Calculated properties

According to r²SCAN+rVV10, the reaction BH3(g) → BH2* + H* (dissociative adsorption) at the two atoms of one dimer (bare Si and bare Si) on clean Si(001)-2×1, strained by +1.5% in its plane (2.44 nm² cell) has a B-Si distance at the transition state (a bond that the reaction forms) of 1.97 Å, a H-Si distance at the transition state (a bond that the reaction forms) of 1.52 Å, a B-H distance at the transition state (a bond that the reaction breaks) of 1.93 Å and a lower bound on the transition state's imaginary frequency of 272 cm-1.